Computed values

GGA-PBE run on Ni2In3 [P-3m1], (10-10) surface, 3.8 Å film (remark: doubtful: it includes the strain energy of another functional's geometry) finished: surface energy σ = 1.12 J/m²
GGA-PBE run on Sr2TiNbO6 [P4/mmm] finished: lattice constant a = 5.657 Å, c lattice constant = 4.015 Å
rev-vdW-DF2 run on cubic zirconium nitride(110) surface, 6.5 Å thick film (remark: doubtful: it includes the strain energy of another functional's geometry) finished: surface energy σ = 3.00 J/m²
GGA-PBEsol run on AuIn(110) surface [P4/mmm, No. 123], 10.4 Å thick film finished: mean nearest-neighbor separation = 2.922 Å, distance between the top and bottom atomic planes of the slab = 7.862 Å, shortest interatomic distance = 2.922 Å
PET-OMAD-S (machine-learned potential) run on TiPt3Si3Ge [Pm, No. 6] finished: atomic volume = 15.3 A^3/atom
GGA-PBEsol run on tetragonal barium titanate [P4mm, No. 99], neutral vacancy on the barium sublattice, supercell size: 30 atoms (remark: doubtful) finished: net spin magnetization integrated over the cell = 0.437 μ_B, largest single-site spin moment (m_max) = 0.056 μ_B
GGA-PBEsol run on Cd5S3Se2 [R3m, No. 160], antimony incorporated on the selenium sublattice (site 1 of 2), with 16.7% antimony (remark: doubtful: the moment doesn't fit the electron count, so bands are partly filled on this k-mesh) finished: net spin magnetization integrated over the cell = 0.687 μ_B, largest single-site spin moment (m_max) = 0.148 μ_B
MACE-MPA-0 (machine-learned potential) run on MnHg2S3 [I-4m2, No. 119], arsenic incorporated on the sulfur sublattice (next to 2 Hg and 2 Mn), 1 of 12 replaced finished: ΔE_sub = 0.99 eV
r²SCAN+rVV10 run on Sn2PtS3Se3 [Cm] finished: m_e* = 0.75 m₀
MACE-MPA-0 (machine-learned potential) run on Zn2SSe [R3m] finished: E_f = -0.76 eV atom⁻¹
PBE+D3(BJ) run on trigonal Te [P3221], Cl substituting for Te, 1 in 27 finished: ΔE_sub = -0.20 eV
GGA-PBE run on Mg4S3Te [Amm2, No. 38] finished: hole eff. mass (directional harmonic avg.) = 0.501 m₀, G_VRH = 17.34 GPa, Young's modulus (Voigt–Reuss–Hill average) = 46.42 GPa, ω_max(Γ) of the simulation cell = 341.2 cm⁻¹, ν_VRH = 0.339, polycrystalline P-wave velocity = 5.227 km s⁻¹
revTPSS run on MgCu4Sn [F-43m], neutral Cu vacancy, 24-atom cell finished: near-Fermi-level density of states (DOS, window half-width ≈ 0.4 eV) = 0.294 states/eV per atom
GGA-PBEsol run on Pt2Ga3(0001) surface [P-3m1, No. 164], 15.8 Å thick film finished: surface energy σ = 1.25 J/m²
GGA-PBEsol run on TaSi2C3 [P3m1], Sc substituting for Ta (site 2 of 2), 1 in 8 finished: lattice constant a = 3.170 Å, c lattice constant = 15.98 Å, average nearest-neighbor distance at the 4-coordinate dopant site = 2.112 Å, ΔV/V (per-atom volumes) = 0.372 %
r²SCAN run on Cd4TeSe2S [P-42m, No. 111] finished: atomic volume = 29.5 A^3/atom
GGA-PBEsol run on MgLu2Ga(110) surface [Fm-3m, No. 225], 7.5 Å thick film finished: WF = 3.91 eV
PW91 run on InAlN2 [P3m1], neutral In vacancy (site 3 of 3), 36-atom cell, from the pure elements (remark: doubtful: it includes the strain energy of another functional's geometry) finished: formation enthalpy = 5.58 eV
GGA-PBEsol run on ScGa3O6 [R3] finished: atomic volume = 10.5 A^3/atom
r²SCAN run on InGa4AlN6 [Cm], (010) surface, 4.9 Å film finished: electron affinity (EA) = 4.30 eV
HSE run on double perovskite Cs2AgSbCl6 [Fm-3m] finished: calculated E_gap = 2.31 eV
GGA-PBEsol run on MnP-type NiSi [Pnma], (110) surface, 7.0 Å film finished: mean nearest-neighbor separation = 2.205 Å, distance between the top and bottom atomic planes of the slab = 6.071 Å, shortest interatomic distance = 2.143 Å
r²SCAN run on Sn2Ge3Si7 [P3m1, No. 156], antimony incorporated on the tin sublattice (next to 4 Si), 1 of 6 replaced finished: ΔE_sub = 0.59 eV
GGA-PBE run on rock-salt TaC [Fm-3m], neutral Ta vacancy, 32-atom cell, C-rich finished: formation enthalpy = 2.75 eV